DFT results

Q: What does B2GP-PLYP-D3(BJ)//ωB97X-D3(BJ) give for gaseous AsPhCl2 (name: dichloro(phenyl)arsine) (remark: not checked against measurements)?
A: The vertical IP is 9.55 eV, the adiabatic ionization energy is 9.00 eV, the VEA is 0.12 eV, the AEA is 1.53 eV and the first VDE of the corresponding monoanion is 3.41 eV.

Task: estimate the r²SCAN molecular dynamics result for one impact of a neutral 5 eV Ar atom on (0001) face of graphite (impact at 45° to the surface normal on a slab at 0 K, incoming line at perpendicular distances of 1.90 and 1.47 Å from two uppermost C atoms, depth positive below the highest host atom and negative above) (remark: one trajectory, not a mean).
Answer: depth of the incident particle at 80.6 fs -2.21 Å, depth of the incident particle at 98.8 fs -2.53 Å, depth of the incident particle at 117 fs -2.88 Å, depth of the incident particle at 135.2 fs -3.23 Å and depth of the incident particle at 153.3 fs -3.59 Å

Task: estimate the r²SCAN-D4//PBE0-D3(BJ) result for the gas-phase reaction Pb(OH)2 → Pb(OH) + OH (remark: not checked against measurements).
Answer: bond strength as the dissociation enthalpy at T = 298 K 326.4 kJ/mol

Task: estimate the r²SCAN + transition-state theory with r²SCAN vibrations result for a surface Si vacancy on Si-terminated RhSi(111) (B20 structure) (bulk-truncated surface, most stable termination) (remark: this method missed its lab check on pure metals' adatoms; this ideal face wouldn't be stable in equilibrium).
Answer: log10 of the defect diffusivity in cm²/s at 300 °C -11.3, log10 of the surface mass-transport diffusivity δD (cm³/s) at 100 °C, stoichiometric crystal -30.2, log10 of the surface mass-transport diffusivity δD (cm³/s) at 300 °C, stoichiometric crystal -23.3 and log10 of the surface mass-transport diffusivity δD (cm³/s) at 400 °C, stoichiometric crystal -21.4